First-principles data

- orthorhombic disilicon dinitride oxide (Si₂N₂O) (Cmc2₁, #36), silicon monovacancy (V_{Si}), charge -3, spin 1/2, about C1 symmetry, nucleus: Si with 1 O at 1.63 Å and 3 N at 1.65 to 1.74 Å, 1.65 Å from the atom with the most spin: HSE06 (remark: the isotropic part lacks core polarization) principal ²⁹Si hyperfine value (smallest in size) 27.1 MHz, principal ²⁹Si hyperfine value (middle in size) 31.8 MHz, principal ²⁹Si hyperfine value (largest in size) 32.8 MHz